transition state of the gas-phase reaction CoCp2 + Si(OH)3(Si(OH)3) → Co(Si(OH)3)Cp + Si(OH)3(cyclo[CHCHCHCHCH]), quartet path; second reactant: a molecular model of an oxygen vacancy, which is an Si-Si bond; surface modeled: silica by ωB97X-D3(BJ) (remark: another of the model's groups binds in the highest saddle, which may lie too low) => r_Co–C (breaking bond) 2.24 Å, Mayer bond index of the breaking Co···C bond 0.99, r_Si–Si (bond being broken) 2.92 Å, Mayer bond order of the breaking Si-Si bond 0.30, r(Co–Si) for the bond being formed 2.43 Å, MBO of the forming Co–Si bond 0.68